Simulation summary

Q: What does PBEsol give for Se at the Te position (site 3 of 3) in Ag$_{2}$SnTe$_{3}$ (Cc, No. 9) (substituted fraction x = 1/18)?
A: The substitution energy is -0.2 eV.

Q: What does r²SCAN-L give for AgAu$_{5}$Ge$_{2}$ (Amm2, No. 38) (remark: doubtful: it includes the strain energy of another functional's geometry)?
A: The energy of mixing from Ag3Ge and Au3Ge in the P63/mmc structure is -15.13 meV/atom.

Task: estimate the MACE-MPA-0 (machine-learned potential) result for CsHgTlCl$_{6}$ (P312, No. 149).
Answer: bulk modulus 8 GPa

Task: estimate the r²SCAN result for the (100) surface of Ti2WB2 (P4/mbm) (12.0 Å film).
Answer: mean distance to the nearest neighbour 2.121 Å, distance between the film's outermost nuclei 10.94 Å and shortest distance between two atoms 1.736 Å

Task: estimate the r²SCAN result for Cu at the Pd position (site 3 of 3) in Fe$_{3}$Co$_{4}$Pd$_{3}$ (P3m1, No. 156) (11.1% Cu doping) (remark: doubtful: differences from other cells or methods may come from unequal k-meshes, smearings or other settings).
Answer: net spin moment of the cell 50.01 μB

Q: What does r²SCAN+rVV10 give for As at the Zn position in gahnite (ZnAl$_{2}$O$_{4}$) (substituted fraction x = 1/4)?
A: The net spin moment of the cell is 1 μB and the largest spin moment on one atom is 0.279 μB.

Task: estimate the PBEsol result for the CoCu(100) surface (P4/nmm, No. 129) (film thickness 7.1 Å).
Answer: density of states within about 0.2 eV of the Fermi level 0.879 states/eV per atom, spin polarisation near the Fermi level -66.30 % and largest spin moment on one atom 1.747 μB

Q: What does r²SCAN give for Cu at the Pd position (11-fold site) in Pd$_{2}$Ge (P31m, No. 157) (substituted fraction x = 1/18)?
A: The lattice constant a is 6.707 Å, the lattice constant c is 3.449 Å, the mean distance from the doped site to its 11 nearest neighbours is 2.760 Å and the change in volume per atom is -0.434 %.

Q: What does r²SCAN give for the (101) surface of NbPd2Al3 (P4/mmm) (11.3 Å film)?
A: The surface energy is 1.9 J/m2.

Q: What does HSE06 give for the Pb$_{4}$AsI$_{5}$(100) surface (C2/m, No. 12) (film thickness 9.6 Å)?
A: The ionization energy is 5.3 eV.

Q: What does r²SCAN+rVV10 give for the Ta$_{4}$Mo(0001) surface (R$\bar{3}$m, No. 166) (film thickness 14.1 Å)?
A: The work function is 3.7 eV.

Task: estimate the LDA result for the Mg$_{4}$AuZn$_{3}$(10$\bar{1}$0) surface (R$\bar{3}$m, No. 166) (film thickness 5.3 Å).
Answer: density of states within about 0.2 eV of the Fermi level 0.402 states/eV per atom